Compound & Space group & System & Theory & Remark & Result \\
\hline
Ta₈Nb₂C₅ & No. 2 & neutral antisite Ta on the Nb sublattice, 30-atom host supercell, chemical potentials taken from the elemental phases & BEEF-vdW & doubtful: it includes the strain energy of another functional's geometry & formation energy -0.15 eV \\
TeO3 & C2/m & sheet, 3 layers & rVV10 & - & electron effective mass 0.42 m₀ \\
YHf₅In₈ & No. 65 & near pair & DFT (PBEsol) & doubtful: the result may have an error that comes from the set-up or the analysis & pairwise interaction energy ΔE_int (positive = repulsive) -0.182 eV \\
Nb2VAu & P4/mmm & Ta substituting for Nb, 12.5% Ta & hybrid DFT (HSE06) & - & density of electronic states g(E) within roughly 0.4 eV on either side of the Fermi level 0.711 states/eV per atom \\